BLYP+D3 gives cubic ZnTe (biaxially strained by +2.4% in the (001) plane) a softest optical mode frequency at q = 0 (negative if unstable) of 171.0 cm^-1.
DFT (PBEsol) predicts that NbBiO4 [Cmmm] has a softest optical mode frequency at q = 0 (negative if unstable) of -172.2 cm^-1, an average ε_∞ of 7.918 and a n_avg (long-wavelength limit, mean over directions) of 2.814.
DFT (PBE) predicts that HfSiO4 [Cmmm] (under biaxial strain of +2.4% in the (100) plane, other dimensions fixed) has a softest optical mode frequency at q = 0 (negative if unstable) of 37.48 cm^-1, an average ε_∞ of 4.359 and a n_avg (long-wavelength limit, mean over directions) of 2.088. In the lab, unstrained HfSiO4 (phase not stated) shows an electronic permittivity of 3.8.
SevenNet-l3i5 (machine-learned potential) gives LiBrF [I4/mmm] (remark: doubtful: it relaxed to a cell whose proportions differ from the given one's by over 8%) a softest optical mode frequency at q = 0 (negative if unstable) of -186.2 cm^-1.
MACE-MPA-0 (machine-learned potential) gives beta-tin Si [I41/amd] (+4.5% uniaxial strain along [110], other dimensions held) a softest optical mode frequency at q = 0 (negative if unstable) of 135.7 cm^-1.
PET-OMat-S+D3(BJ) (machine-learned potential) gives zinc-blende InAs [F-43m] (+1.5% uniaxial strain along [111], other dimensions held) a softest optical mode frequency at q = 0 (negative if unstable) of 203.2 cm^-1.
MACE-MPA-0 (machine-learned potential) predicts that NiBiO3 [R3c] (remark: doubtful: it relaxed to a cell whose proportions differ from the given one's by over 8%) has a softest optical mode frequency at q = 0 (negative if unstable) of -298.1 cm^-1.
MACE-MPA-0+D3(BJ) (machine-learned potential) predicts that ordered In0.75Ga0.25Se0.5S0.5 [P3m1] has a softest optical mode frequency at q = 0 (negative if unstable) of 21.36 cm^-1.
DFT (PBEsol) predicts that ordered MgSe0.75Te0.25 [P3m1] has a softest optical mode frequency at q = 0 (negative if unstable) of 32.72 cm^-1.
DFT-LDA predicts that tetragonal perovskite NbKO3 (biaxially strained by +0.75% in the (001) plane) has a softest optical mode frequency at q = 0 (negative if unstable) of -156.2 cm^-1, an average ε_∞ of 6.146, a n_avg (long-wavelength limit, mean over directions) of 2.479 and a birefringence (n_e − n_o) of -0.110. In experiments on unstrained NbKO3 (Amm2), the electronic permittivity is 4.5 (single crystal, at 1060 nm, square of refractive index at 1.06 um), the refractive index is 2.3 and the size of the birefringence is 0.1478 (single crystal).
PET-MAD-S 1.6 (machine-learned potential) predicts that Au2PdPt [P2/m] has a softest optical mode frequency at q = 0 (negative if unstable) of 33.60 cm^-1.
MACE-MPA-0 (machine-learned potential) predicts that TlGdSeTe [R3m] has a softest optical mode frequency at q = 0 (negative if unstable) of 37.00 cm^-1.
PET-OMat-S (machine-learned potential) predicts that In2Zn3 [R-3m] has a softest optical mode frequency at q = 0 (negative if unstable) of 43.33 cm^-1.
SevenNet-l3i5 (machine-learned potential) predicts that SnCd6AlZr10 [P-31m] has a softest optical mode frequency at q = 0 (negative if unstable) of 13.60 cm^-1.
PET-MAD-S 1.6 (machine-learned potential) gives WSiC2 [R3m] a softest optical mode frequency at q = 0 (negative if unstable) of 174.6 cm^-1.
MACE-MPA-0 (machine-learned potential) gives InLiS [P4/mmm] a softest optical mode frequency at q = 0 (negative if unstable) of -63.92 cm^-1.
PET-MAD-S 1.6 (machine-learned potential) predicts that ordered In0.5Ga0.5As [P3m1] has a softest optical mode frequency at q = 0 (negative if unstable) of 54.09 cm^-1.
PBE+D3(BJ) predicts that AlCl3 [C2/m] (+1% biaxial strain in the (001) plane) has a softest optical mode frequency at q = 0 (negative if unstable) of 111.8 cm^-1 and an average ε_∞ of 3.088.
DFT (PBEsol) predicts that WO3 [Pm-3m] (uniaxially strained by -2.4% along [111]) has a softest optical mode frequency at q = 0 (negative if unstable) of -263.6 cm^-1.
PET-MAD-S 1.6 (machine-learned potential) gives ordered In0.5Ga0.5As0.5Sb0.5 [Pmm2] (biaxially strained by -1.2% in the (001) plane) a softest optical mode frequency at q = 0 (negative if unstable) of 56.38 cm^-1.
PET-OMat-S (machine-learned potential) predicts that Na6S2HCl [C2] has a softest optical mode frequency at q = 0 (negative if unstable) of -64.03 cm^-1.
GFN1-xTB (tight binding) predicts that ordered AlP0.25As0.5Sb0.25 [Pm] (under biaxial strain of -2.25% in the (010) plane, other dimensions fixed) has a softest optical mode frequency at q = 0 (negative if unstable) of -48.08 cm^-1.
SevenNet-l3i5 (machine-learned potential) gives Ni5PtMn2 [P4/mmm] a softest optical mode frequency at q = 0 (negative if unstable) of 105.1 cm^-1.
DFT (PBE) gives CoIrRuTa [Pmmm] a softest optical mode frequency at q = 0 (negative if unstable) of 119.3 cm^-1.